DFT results

The (11-21) surface of Ba13Au14As14 (space group P-3) was studied in r2SCAN, where its γ_surf equals 0.7 J/m^2. Within r2SCAN, the (001) facet of monoclinic V16Cd8C11 (space group P2/m, no. 10) is found to have an E_vac − EF of 4.4 eV.